1. Sn4SiGe3 in P3m1, trigonal: AM05 (remark: doubtful: it includes the strain energy of another functional's geometry) energy of mixing from SnGe and SnSi in the P63/mmc structure 3.979 meV/atom